Calculated properties

At the HSE level, Cu2ZnGa2Se5 in C2, monoclinic shows a net magnetic moment of 0.00 μB/atom.
At the r2SCAN+rVV10 level, SnP2S6 in Fdd2, orthorhombic shows a net magnetic moment of 0.00 μB/atom.
According to r²SCAN, BeSnF4 in C2, monoclinic has a net magnetic moment of 0.00 μB/atom.
According to r²SCAN, LiNiO2 in C2/m (remark: the magnetic order is undecided) has a net magnetic moment of 0.25 μB/atom.